Crystal; Symmetry; System; Method; Total energy with respect to the P3m1 configuration with 14% unlike-atom pairs [meV per atom]
Zn₃Cd₂MgS₆; P3m1; ordered P3m1 structure with 7% unlike-atom pairs; DFT (PBEsol); -0.662